When trigonal PoPBr in P3m1, #156 is calculated with r²SCAN+D3(BJ), the m_e* is 0.19 mₑ. We ran r²SCAN+D3(BJ) on rhombohedral HfSeHBr in R3m, #160 and found that its m_e* is 0.65 mₑ. When Ac2SiI2 in P-3m1 (+2% biaxial strain in the (0001) plane) is calculated with rMS-RPBEl, the m_e* is 0.38 mₑ. We ran r2SCAN on monoclinic MgIn2Se2Te2 in C2, #5 (-3.6% isotropic strain within the (001) plane) and found that its m_e* is 0.18 mₑ. When triclinic C7H7ClO4 in P-1, #2 is calculated with PBEsol+D3(BJ) (remark: doubtful), the m_e* is 7.03 mₑ. When triclinic C14H4S12 in P-1, #2 (-1% isotropic strain within the (001) plane) is calculated with r²SCAN+D3(BJ), the m_e* is 2.45 mₑ. When ICl3 in P-1 (at 0.5 GPa) is calculated with mTASK (remark: doubtful), the m_e* is 0.90 mₑ. We ran mBEEF on rhombohedral SrSnS2 in R-3m, #166 and found that its m_e* is 0.33 mₑ. We ran r²SCAN-L on rhombohedral CdHg2Zn2S5 in R3m, #160 and found that its m_e* is 0.10 mₑ. We ran HSE06 on tetragonal CsNa2SbSe4 in I-42m, #121 (uniaxial strain ∥ [100]: +1.6%, transverse dimensions constant) and found that its m_e* is 0.82 mₑ. We ran PBEsol on rhombohedral KInI3 in R-3, #148 and found that its m_e* is 0.31 mₑ. When triclinic C14H18Br2N2Pd in P-1, #2 (at 2 GPa) is calculated with r²SCAN+D3(BJ) (remark: doubtful), the m_e* is 5.17 mₑ. We ran PBEsol on monoclinic Au2ZnSiS4 in Pc, #7 and found that its m_e* is 0.70 mₑ. When Sn2H2Cl4 in P21/c (at 0.5 GPa) is calculated with r²SCAN+rVV10 (remark: doubtful), the m_e* is 1.44 mₑ. We ran rev-vdW-DF2 on monoclinic Cu4Sb4Se3STe4 in Pm, #6 (-2% isotropic strain within the (001) plane) and found that its m_e* is 0.11 mₑ. We ran HSE06 on monoclinic K2AcBiTe4 in P2/m, #10 (remark: doubtful) and found that its m_e* is 0.25 mₑ. When orthorhombic CBr3F in Pnma, #62 is calculated with LDA, the m_e* is 2.27 mₑ. When rhombohedral Rb4CsH5 in R-3m, #166 is calculated with vdW-DF2 (remark: doubtful), the m_e* is 0.53 mₑ. We ran BLYP on hexagonal CsIF2 in P63/mmc, #194 and found that its m_e* is 0.99 mₑ. When rhombohedral MgZn4Se4Te in R3m, #160 is calculated with r2SCAN, the m_e* is 0.13 mₑ. When triclinic C26H8Br2F14N2O4 in P-1, #2 is calculated with r²SCAN+D3(BJ) (remark: doubtful: two programs disagree under rVV10), the m_e* is 3.77 mₑ. When triclinic C6H16O14 in P-1, #2 (-1% isotropic strain within the (001) plane) is calculated with rVV10, the m_e* is 0.67 mₑ. We ran rev-vdW-DF2 on monoclinic NbOBrI2 in C2/m, #12 (+1% isotropic strain within the (010) plane) and found that its m_e* is 2.20 mₑ. We ran mBJ on hexagonal KLaO2 in P63/mmc, #194 (in the KYO2 lattice) (remark: doubtful) and found that its m_e* is 4.59 mₑ.